DFT results

With AM05, we obtain for Na6CSe [R-3m] an E_form of 0.19 eV/atom.
Calculations on Fe2CoPtB2 [Cm] with DFT (PBEsol) yield an E_form of -0.23 eV/atom.
Calculations on TaSF2 [P4/mmm] with DFT (r2SCAN) (remark: doubtful: it includes the strain energy of another functional's geometry) yield an E_form of -2.23 eV/atom.
Calculations on HfZr2CN2 [I4mm] with MACE-MPA-0 (machine-learned potential) yield an E_form of -1.55 eV/atom.
With DFT (PBEsol), we obtain for Cd4SSeTe2 [Pmm2] (remark: doubtful: it includes the strain energy of another functional's geometry) an E_form of -0.34 eV/atom.
Calculations on Ni4W3MoO16 [C2] with PBE+U yield an E_form of -1.89 eV/atom.
Calculations on NaBiTi2O6 [C2/m] with DFT (PBE) yield an E_form of -2.41 eV/atom.
With DFT-LDA, we obtain for Hg2AsF [R3m] an E_form of -0.46 eV/atom.
With DFT (r2SCAN), we obtain for ZrSiO4 [I-4m2] (remark: doubtful: it includes the strain energy of another functional's geometry) an E_form of -3.12 eV/atom. In the lab, ZrSiO4 (zircon, I41/amd) shows a formation enthalpy of -2033.4 kJ/mol.
Calculations on LuFe2Pb2 [I4/mmm] with DFT (PBEsol) yield an E_form of 0.19 eV/atom.
Calculations on ZnIn2TiN4 [P-6m2] with PET-OMat-S (machine-learned potential) yield an E_form of -0.27 eV/atom.
With PBE+D3(BJ), we obtain for Mg5Sn2O7 [C2/m] an E_form of -2.13 eV/atom.
With AM05, we obtain for Sr3LaTa3O12 [R3m] an E_form of -3.19 eV/atom.
Calculations on MgSnO2 [Amm2] with DFT (r2SCAN) (remark: doubtful: it includes the strain energy of another functional's geometry) yield an E_form of -1.86 eV/atom.
Calculations on BaCaSn2O6 [P4/mmm] with DFT (r2SCAN) yield an E_form of -2.43 eV/atom.
Calculations on Fe6PbO8 [I4/mmm] with PBE+U yield an E_form of -1.39 eV/atom.
Calculations on SrGe6N8 [Imm2] with AM05 (remark: doubtful: it includes the strain energy of another functional's geometry) yield an E_form of -0.24 eV/atom.
With DFT (PBEsol), we obtain for MnCoB2 [P2_1/m] an E_form of -0.46 eV/atom.
With DFT-LDA, we obtain for Ag2Cl3 [R-3c] an E_form of -0.54 eV/atom.
With DFT (PBEsol), we obtain for SnGe [P63/mmc] (remark: doubtful: it relaxed to a cell whose proportions differ from the given one's by over 8%) an E_form of 0.14 eV/atom.
With DFT (r2SCAN), we obtain for PdMoTe4 [P-3m1] (remark: doubtful: it includes the strain energy of another functional's geometry) an E_form of -0.13 eV/atom.
Calculations on BaCdSn2 [Amm2] with SevenNet-0 (machine-learned potential) (remark: doubtful: it relaxed to a cell whose proportions differ from the given one's by over 8%) yield an E_form of -0.38 eV/atom.
With DFT (r2SCAN), we obtain for ScPb2TaO6 [Pmm2] (ordering with Pmm2 symmetry, 67% of pairs unlike) (remark: doubtful: it includes the strain energy of another functional's geometry) an E_form of -2.64 eV/atom.
With PET-OMAD-S (machine-learned potential), we obtain for ScTaMo2 [P2/m] an E_form of 0.09 eV/atom.
Calculations on MgMn3O7 [R-3] with PBE+U yield an E_form of -2.06 eV/atom.
With SevenNet-0 (machine-learned potential), we obtain for Ti2ScBiO6 [R3] (remark: doubtful: it relaxed to a cell whose proportions differ from the given one's by over 8%) an E_form of -2.61 eV/atom.
Calculations on InAlSeTe2 [R3m] with rVV10 yield an E_form of -0.33 eV/atom.
Calculations on Zr3NiSi4 [Pm] with DFT (PBE) (remark: doubtful: it includes the strain energy of another functional's geometry) yield an E_form of -0.63 eV/atom.
Calculations on Zn2Sb2Te5 [P-3m1] with PBE+D3(BJ) yield an E_form of -0.15 eV/atom.
Calculations on Li12Bi4SO11 [Amm2] with PBE+D3(BJ) (remark: doubtful: it includes the strain energy of another functional's geometry) yield an E_form of -1.56 eV/atom.
With DFT (PBEsol), we obtain for Pt5ZnSi [P4/mmm] (remark: doubtful: it includes the strain energy of another functional's geometry) an E_form of -0.45 eV/atom.
With DFT (PBEsol), we obtain for Sr2PNbTe6 [P-3m1] an E_form of -0.56 eV/atom.